First-principles data

Crystal & Symmetry & Functional & Result \\
\hline
AlRh2Sc & Fm-3m & DFT (r2SCAN) & density 7.80 g/cc; crystal binding energy relative to isolated atoms 5.79 eV per atom; density of states at the Fermi level 0.117 per eV per atom \\
Al2CTe & Pna21 & DFT (r2SCAN) & density 4.31 g/cc; signed distance to the hull of all other phases (positive above) 71 meV/atom; crystal binding energy relative to isolated atoms 4.56 eV per atom \\
Mg3Nb2O8 & C2/m & DFT (r2SCAN) & density 4.19 g/cc; signed distance to the hull of all other phases (positive above) 47 meV/atom; crystal binding energy relative to isolated atoms 6.08 eV per atom \\
InSc2Te & P63/mmc & r²SCAN+rVV10 & density 5.48 g/cc; signed distance to the hull of all other phases (positive above) 152 meV/atom; crystal binding energy relative to isolated atoms 4.21 eV per atom; density of states at the Fermi level 0.67 per eV per atom \\